[LAK on r2SCAN geometries] amorphous In-Ga-O with In:Ga = 3:1, In atom (bonded to 6 O; to 5 O without the defect; 3.76 Å from the defect) at interstitial H (charge -1; as H on metal; nearest metals Ga at 1.6 Å, In at 2.4 Å, In at 3.1 Å, In at 3.3 Å and Ga at 3.6 Å) (remark: such values missed their lab check, which had only other elements; a learned potential made the glass; usually not the lowest form at this charge; includes a lasting rearrangement of the glass): quadrupole coupling C_Q of ¹¹⁵In = 223 MHz
[RPBE//rev-vdW-DF2] reaction 20 Mo(s) + MoCp2Cl2(g) → MoCl2(s) + 10 Mo2C(s) + 5 H2(g) (remark: this method missed its lab check, putting depositions too far uphill): electronic reaction energy = -4.58 eV, reaction free energy with each gas at 1 bar (200 °C) = -7.94 eV, reaction free energy with each gas at 1 bar (300 °C) = -8.35 eV, reaction free energy with each gas at 1 bar (400 °C) = -8.80 eV
[PBE0-D3(BJ)/SMD//B3LYP-D4] SiH3(CH3) + HF → SiH2F(CH3) + H2 (in water), undissociated solutes at 1 mol L⁻¹ in pure water, no explicit solvent molecules (remark: checked against only a few measurements; the continuum hydrates HF too weakly): Gibbs energy of reaction at 25 °C = -92.7 kJ/mol
[r2SCAN-D4//ωB97X-D3(BJ)] the gas-phase dissociation MnCp(CO)(NCMe) → MnCp(CO) + MeCN, NCMe: acetonitrile (remark: not checked against measurements; a ground state's spin is unsure): bond dissociation energy at 0 K = 1.02 eV
[r²SCAN] amorphous Ga-Zn-O with Ga:Zn = 2:1, Zn atom (bonded to 4 O at 1.86 to 2.17 Å), non-defective cell, melt-quench realization 5 (remark: such values missed their lab check; a learned potential made the glass): quadrupole coupling C_Q of ⁶⁷Zn = 35.5 MHz, field-gradient asymmetry η = 0.57
[r2SCAN + transition-state theory] hydrogen interstitial (H_i) in a-InGaZnO4 quenched at a rate of 270 K/ps, number of atoms: 168, sample index: 3 (remark: a learned potential made the glass; not checked against measurements): ratio of the proton's diffusivity to the deuteron's (at 100 °C) = 1.2, ratio of the proton's diffusivity to the deuteron's (at 200 °C) = 1.2, ratio of the proton's diffusivity to the deuteron's (at 300 °C) = 1.2, ratio of the proton's diffusivity to the deuteron's (at 400 °C) = 1.2
[r²SCAN] Ce-substituted Pca2₁ ZrO2, 12.5% of cation sites, 0% biaxially strained (111) film, disorder represented by a single Zr28Ce4O64 SQS, concerted polarization flip, polar and spacer layers exchanging roles (remark: not checked against measurements): switching barrier = 24.5 meV per formula unit, energy of the reversed state relative to the start, with the dopants left in place = 5.0 meV per formula unit, spontaneous polarization (half the charge switched along c) = 45.3 μC/cm²
[r2SCAN+rVV10] (Ta, Li) co-doped anatase TiO2 (3 Ta_Ti + 1 Li_Ti in 16 f.u.), most stable configuration found, fully relaxed cell, orthorhombic Pmm2 (remark: not checked against measurements): effective coordination number of Ta = 5.8, largest displacement of Ta from its ideal site = 0.07 Å, mean bond length of Li = 2.037 Å, shortest bond of Li = 1.952 Å, effective coordination number of Li = 5.6, largest displacement of Li from its ideal site = 0.09 Å